DFT results

1. Hf(CN2)2 in Pbcn, nickel incorporated on the hafnium sublattice: the study of a defect (r2SCAN, along one configuration coordinate) defect luminescence FWHM at room temperature 0.65 eV, defect Huang-Rhys factor S 10.2
2. Te2SeO7 in Pmn21, Cu on Te's site: the study of a defect (r2SCAN+rVV10, along one configuration coordinate) defect luminescence FWHM at room temperature 0.60 eV, defect Huang-Rhys factor S 12.0
3. monoclinic Cu2SiS3 in Cc, titanium incorporated on the silicon sublattice: the study of a defect (r2SCAN, along one configuration coordinate) defect luminescence FWHM at room temperature 0.22 eV, defect Huang-Rhys factor S 3.8
4. CaZnOS in P63mc, Bi on S's site: the study of a defect (r2SCAN, along one configuration coordinate) defect luminescence FWHM at room temperature 0.46 eV, defect Huang-Rhys factor S 15.8